Ni2Cu3 [Immm], (001) surface, 12.4 Å film by EAM (force field) => surface energy 2.5 J/m2
α-cristobalite SiO2 [P41212], (001) surface, 5.3 Å film by PBEsol => surface energy 2.1 J/m2; vs expt.: SiO2 (amorphous): mean surface energy = 0.259 J/m² (296 K, heat of solution)
WSiC2 [R3m], (11-20) surface, 4.7 Å film by PBE => surface energy 1.9 J/m2
galena (PbS) [Fm-3m], (001) slab, film thickness 15.0 Å by PET-OMat-S (machine-learned potential) => surface energy 0.2 J/m2
GaAl5 [C2/m], (100) surface, 18.1 Å film by PBE (remark: doubtful: it includes the strain energy of another functional's geometry) => surface energy 1.0 J/m2
orthorhombic TiNbO4 [Cmmm], (100) slab, film thickness 9.9 Å by PBEsol => surface energy 0.9 J/m2
orthorhombic BaScO2I [Cmcm], (100) slab, film thickness 12.1 Å by SevenNet-l3i5+D3(BJ) (machine-learned potential) => surface energy 1.0 J/m2
trigonal VSiC2 [P3m1], (11-20) slab, film thickness 6.2 Å by PBE (remark: doubtful: it includes the strain energy of another functional's geometry) => surface energy 2.3 J/m2
MgAl4 [R-3m], (10-11) surface, 5.0 Å film by PET-MAD-S 1.6 (machine-learned potential) => surface energy 0.9 J/m2
FePd2Ni4 [C2/m], (100) surface, 8.5 Å film by EAM (force field) => surface energy 1.8 J/m2
t-ZrO2, (100) slab, film thickness 9.0 Å by PBEsol (remark: doubtful: it includes the strain energy of another functional's geometry) => surface energy 1.5 J/m2; vs expt.: ZrO2 (tetragonal, P42/nmc): mean surface energy = 0.9 J/m² (powder, nanostructure, surface enthalpy, nanocrystalline, area from XRD crystallite size, oxide melt solution calorimetry)
rhombohedral NaScSTe [R3m], (11-20) slab, film thickness 6.0 Å by PBEsol => surface energy 0.7 J/m2
monoclinic Co2AgCu [Cm], (010) slab, film thickness 5.2 Å by EAM (force field) => surface energy 1.6 J/m2
orthorhombic AuCuIn [Cmcm], (001) slab, film thickness 11.3 Å by SevenNet-l3i5 (machine-learned potential) => surface energy 0.7 J/m2
La2BiO2 [I4/mmm], (101) surface, 3.9 Å film by SevenNet-0 (machine-learned potential) => surface energy 0.6 J/m2
rhombohedral Li2RhPtGa4 [R-3m], (10-10) slab, film thickness 5.0 Å by PBE => surface energy 0.9 J/m2
rhombohedral MgFeO2 [R-3m], (11-20) slab, film thickness 8.9 Å by MACE-MPA-0 (machine-learned potential) => surface energy 1.5 J/m2
trigonal Cs5RbCl6 [P-3m1], (10-10) slab, film thickness 12.6 Å by PBEsol => surface energy 0.3 J/m2
TiIrSi2 [P21/m], (010) surface, 6.0 Å film by PBEsol => surface energy 1.7 J/m2
rock-salt LuBi [Fm-3m], (001) slab, film thickness 9.3 Å by PBE => surface energy 0.5 J/m2
monoclinic Ga2Te3 [Cc], (010) slab, film thickness 12.9 Å by PBE+D3 (remark: doubtful: it includes the strain energy of another functional's geometry) => surface energy 0.5 J/m2
monoclinic PtPdGeSi [P21/m], (010) slab, film thickness 5.4 Å by PET-OMat-S (machine-learned potential) => surface energy 1.1 J/m2
orthorhombic TiVSi4 [Amm2], (010) slab, film thickness 6.9 Å by PET-OMAD-S (machine-learned potential) => surface energy 2.0 J/m2
monoclinic Mg5S3Se2 [Cm], (010) slab, film thickness 4.1 Å by PBEsol => surface energy 0.5 J/m2
SrGa2Al2 [C2/m], (010) surface, 4.4 Å film by PBEsol => surface energy 0.9 J/m2
chalcopyrite CdGeAs2, (110) slab, film thickness 4.2 Å by PBEsol+D3(BJ) (remark: doubtful: it includes the strain energy of another functional's geometry) => surface energy 0.8 J/m2
Ga-I, (001) slab, film thickness 11.2 Å by PET-OMAD-S (machine-learned potential) => surface energy 0.7 J/m2; vs expt.: Ga (Cmce): mean surface energy = 0.77 J/m² (293 K)
tetragonal GeO2 [I41/amd], (001) slab, film thickness 6.8 Å by PBE+D3(BJ) (remark: doubtful: it includes the strain energy of another functional's geometry) => surface energy 1.9 J/m2
orthorhombic Cd3SSeTe [Imm2], (010) slab, film thickness 8.8 Å by PET-OMAD-S (machine-learned potential) => surface energy 0.3 J/m2
rhombohedral Al4P3Sb [R3m], (11-20) slab, film thickness 4.0 Å by PBEsol => surface energy 0.6 J/m2
orthorhombic TaWMo [Fmm2], (100) slab, film thickness 8.0 Å by EAM (force field) => surface energy 2.6 J/m2
cubic Na3Bi, (110) slab, film thickness 10.7 Å by PET-OMat-S (machine-learned potential) => surface energy 0.3 J/m2